{"formula": "bare RuAl (110) substrate", "case": "C atom (bonded to 3 H and N; one of 6 alike) of intact adsorbed Al(NMe2)3, adsorbed at an areal density of 1.00/nm²", "xc": "r2SCAN ΔSCF on r2SCAN+rVV10 geometries", "remark": "not checked against measurements", "core-level C 1s binding-energy shift (relative to C bonded to 3 H and N in gaseous Al(NMe2)3, after adding the adsorbate-free surface's work function) [eV]": -0.83, "initial-state part of the C 1s shift (relative to C bonded to 3 H and N in gaseous Al(NMe2)3, after adding the adsorbate-free surface's work function) [eV]": 1.35, "final-state (screening) part of the C 1s shift (relative to C bonded to 3 H and N in gaseous Al(NMe2)3, after adding the adsorbate-free surface's work function) [eV]": -2.18}
{"formula": "bare α-Al2O3(0001)", "case": "C atom (in C2H5Al; bonded to 3 H and C) of reacted AlEt3 (split into C2H5Al (on O) and 2 × C2H5 (on Al)), coverage 0.73 per nm²", "xc": "HSE06 ΔSCF on r2SCAN+rVV10 geometries", "remark": "not checked against measurements; other products may be lower", "core-level C 1s binding-energy shift (relative to C bonded to 3 H and C in gaseous AlEt3) [eV]": -1.47}